We ran r²SCAN on an ordered alloy with Cd substituting for 1 of 8 Ga atoms in GaAs [F-43m] (charge-neutral Ga7CdAs8 cell with F-43m symmetry, sheared on the (111) plane in the [11-2] direction, remaining stresses relaxed to zero) and found that its separation of the gallium–arsenic neighbours most extended by the load when sheared to 38.5% strain is 2.611 Å, its separation of the gallium–arsenic neighbours most extended by the load when sheared to 42% strain is 2.632 Å and its separation of the gallium–arsenic neighbours most extended by the load when sheared to 45.5% strain is 2.658 Å.